DFT results

La6Ga2NF (Fm-3m) by r2SCAN+rVV10 → electron occupation of the 4p subshell per gallium atom 2.2, E_F-referenced center of mass of the occupied Ga 4p partial DOS -1.37 eV, electron occupation of the 2p subshell per nitrogen atom 3.7, E_F-referenced center of mass of the occupied N 2p partial DOS -3.84 eV, electron occupation of the 2p subshell per fluorine atom 5.3, E_F-referenced center of mass of the occupied F 2p partial DOS -9.16 eV
IrNbTi3 (P-1, #2) by r2SCAN meta-GGA → bulk resistivity times mean free path along the axis where the product is largest 17.2 ×10⁻¹⁶ Ω m²